When CsKSiH6 (110) (F-43m, No. 216) (thickness t = 8.6 Å) is calculated with HSE06 hybrid DFT, the distance between the film's outermost nuclei is 7.907 Å and the shortest distance between two atoms is 1.583 Å.
We ran HSE06 hybrid DFT on the (11-20) surface of Ba2NH (P-3m1) (9.6 Å film) and found that its distance between the film's outermost nuclei is 7.969 Å and its shortest distance between two atoms is 2.407 Å.